First-principles data

- cubic CuH₃NCl (I2₁3), neutral N vacancy (VN), 48-atom cell, from the pure elements: mBEEF (remark: doubtful: it includes the strain energy of another functional's geometry) formation energy E_f 4.4 eV
- monoclinic Sn₃Si₅ (Pm), neutral Si vacancy (VSi) (site 2 of 5), 32-atom cell, Sn-rich: rMS-RPBEl (remark: doubtful: it includes the strain energy of another functional's geometry) formation energy E_f 1.9 eV